the decomposition of surface-bound AlH$_{2}$Br to surface-bound AlH$_{2}$ and bromine adatom on W(110) was studied in rev-vdW-DF2, where its transition-state Al–Br bond length for the bond being broken equals 2.99 angstrom, its absolute value of the transition-state imaginary frequency, frozen slab equals 100 cm-1, its net Bader charge on the adsorbate in the activated complex equals -0.42 e and its zero-point vibrational energy correction to the forward reaction barrier equals -0.06 eV.